Simulation summary

Crystal & System & Theory & Remark & Energy gain on capture of a free H atom (positive if bound) without change of the charge state +1 [eV] & Energy gain on capture of a free H atom (positive if bound) without change of the charge state 0 [eV] & Energy gain on capture of a free H atom (positive if bound) without change of the charge state -1 [eV] & Energy gain on capture of a neutral H atom from vacuum (Fermi level at the InP conduction-band minimum, positive if exothermic) [eV] \\
\hline
O vacancy with added H near the Al$_{2}$O$_{3}$/In-terminated InP(001) interface & 0.1 Å into the amorphous Al2O3 from interface 1, the upper cation-terminated (001) face of InP against Al2O3 & r2SCAN & one site in one model; includes a wider rearrangement of the stack; not checked against measurements & 3.56 & 2.47 & 2.59 & 2.57 \\